Simulation summary

Formula & Case & Functional & min. d(O–Cu), adsorbate O to surface Cu [Å] \\
\hline
OH adsorbed on bare Cu(100) & coverage 0.99 per nm², intact & RPBE & 2.22 \\